Lu₂Ti₄O₁₁ (lutetium titanium oxide) (C2/c, monoclinic), Zr-on-Lu substitution / r2SCAN with HSE06 band edges (remark: further charges may be stable) / trap level Et − Ev (0/1+): 4.15 eV / trap depth Ec − Et (0/1+): 0.65 eV
NbS₃-I (P1̄, triclinic), Cl-on-S substitution, Wyckoff 2i, x = 0.04, y = 0.13, z = 0.84, growth conditions giving the defect its lowest formation energy / r2SCAN+rVV10 with HSE06 band edges / formation energy E_f of the defect with charge +1 for a Fermi level at the top of the valence band: 0.62 eV / formation energy E_f of the defect with charge -1 for a Fermi level at the top of the valence band: 1.78 eV
moskvinite-(Y) (KNa₂O₁₅Si₆Y), H in an interstitial position / HSE06 / trap level Et − Ev (1-/1+): 4.63 eV / trap depth Ec − Et (1-/1+): 2.08 eV
orthorhombic antiperovskite Ca₃OSi(100) slab (Pnma, orthorhombic), outermost layer Ca, subsurface CaSiO / r²SCAN (remark: The ionisation energy lies outside the usual range, so it may be wrong) / depth of empty surface states below the conduction band minimum: 0.18 eV / tensile surface stress τ averaged over in-plane directions: 0.7 N/m